Simulation summary

Mn8CoNi3Al4 (P-43m), uniaxial strain ∥ [110]: +1.6%, transverse dimensions constant by SevenNet-0 (machine-learned potential) -> energy relative to the unstrained cell 1.354 meV/atom, uniaxial stress, positive in tension 2.339 GPa
MgAl2O4 (Cmcm), +3.6% biaxial strain in the (001) plane, other dimensions held by PBEsol -> energy relative to the unstrained cell 31.79 meV/atom, mean in-plane stress, positive in tension 15.13 GPa
Fe7Ni (Pmmm), +1% biaxial strain in the (100) plane by EAM (force field) -> energy relative to the unstrained cell 1.135 meV/atom, mean in-plane stress, positive in tension 1.577 GPa
SrTi3O7 (P2_1/m), uniaxial strain ∥ [100]: -1% by rigid-ion Morse (force field) -> energy relative to the unstrained cell 0.530 meV/atom, uniaxial stress, positive in tension -1.331 GPa
L12 Pd3Sn (Pm-3m), +1.5% (111) biaxial strain by LDA -> energy relative to the unstrained cell 6.625 meV/atom, mean in-plane stress, positive in tension 4.433 GPa
montroydite (HgO) (Pnma), uniaxial strain ∥ [100]: -0.75% by r²SCAN+D3(BJ) -> energy relative to the unstrained cell 0.264 meV/atom, uniaxial stress, positive in tension -0.668 GPa
AuPTe (Cm), uniaxial strain ∥ [010]: -1.2% by PBEsol -> energy relative to the unstrained cell 1.136 meV/atom, uniaxial stress, positive in tension -1.437 GPa
Yb2AgAuIn4 (Amm2), uniaxial strain ∥ [010]: -1.5% by r2SCAN -> energy relative to the unstrained cell 1.114 meV/atom, uniaxial stress, positive in tension -0.936 GPa
GaB3N2P2, sheet, -2% uniaxial strain in its plane, at right angles to a shortest lattice vector by PET-OMat-S (machine-learned potential) -> energy relative to the unstrained cell 5.110 meV/atom, uniaxial stress, positive in tension -4.069 N/m
SrAg2SnS3Se (P1), +0.75% uniaxial strain along [010] by r2SCAN -> energy relative to the unstrained cell 0.109 meV/atom, uniaxial stress, positive in tension 0.234 GPa
NbW4Mo5 (P4/mmm), uniaxial strain ∥ [001]: -2% by PET-MAD-S 1.6 (machine-learned potential) -> energy relative to the unstrained cell 5.497 meV/atom, uniaxial stress, positive in tension -5.447 GPa
TaVSi2As2 (P4mm), +2.4% biaxial strain in the (110) plane by PET-OMAD-S (machine-learned potential) -> energy relative to the unstrained cell 19.24 meV/atom, mean in-plane stress, positive in tension 8.108 GPa
Mg2ZrTiO6 (R3), +1% biaxial strain in the (11-20) plane by SevenNet-0 (machine-learned potential) -> energy relative to the unstrained cell 1.805 meV/atom, mean in-plane stress, positive in tension 2.538 GPa
Zn3InAlSe6 (R3), -1.5% (0001) biaxial strain by MACE-MPA-0 (machine-learned potential) -> energy relative to the unstrained cell 3.459 meV/atom, mean in-plane stress, positive in tension -1.469 GPa
TaPd (P4/nmm), uniaxial strain ∥ [100]: -2% by EAM (force field) -> energy relative to the unstrained cell 1.076 meV/atom, uniaxial stress, positive in tension -0.989 GPa
Ba2AlGaSn2H2 (P3m1), uniaxial strain ∥ [0001]: +0.75% by PET-OMAD-S (machine-learned potential) -> energy relative to the unstrained cell 0.138 meV/atom, uniaxial stress, positive in tension 0.257 GPa
KBrCl6 (C2/m), +1.5% shear deformation between [100] and [010] by PBEsol (remark: doubtful: it relaxed to a cell whose proportions differ from the given one's by over 8%) -> energy relative to the unstrained cell 0.061 meV/atom, shear stress 0.050 GPa
ordered Sn1.5Si1.5N4 (C2), uniaxial strain ∥ [001]: +1% by PET-OMat-S+D3(BJ) (machine-learned potential) -> energy relative to the unstrained cell 0.548 meV/atom, uniaxial stress, positive in tension 1.443 GPa
B-Ta2O5, uniaxial strain ∥ [100]: -1.5% by MACE-MPA-0 (machine-learned potential) -> energy relative to the unstrained cell 2.032 meV/atom, uniaxial stress, positive in tension -3.514 GPa
La5Ag4Cd (P4/mmm), +2% biaxial strain parallel to (001), zero out-of-plane strain by r2SCAN (remark: doubtful) -> energy relative to the unstrained cell 7.326 meV/atom
ordered MoTe1.25S0.75 (Cm), +1.5% shear deformation between [001] and [010] by rVV10 -> energy relative to the unstrained cell 0.857 meV/atom, shear stress 0.776 GPa
Pb2Cd2SnS5 (I4mm), +0.5% (110) biaxial strain by r2SCAN -> energy relative to the unstrained cell 0.306 meV/atom, mean in-plane stress, positive in tension 0.548 GPa
delafossite CuAlO2 (R-3m), +1% uniaxial strain along [0001] by r2SCAN -> energy relative to the unstrained cell 1.632 meV/atom, uniaxial stress, positive in tension 5.523 GPa
Cd7ZnSeTe7 (R3m), -2% biaxial strain in the (0001) plane by Stillinger-Weber (force field) -> energy relative to the unstrained cell 7.330 meV/atom, mean in-plane stress, positive in tension -1.844 GPa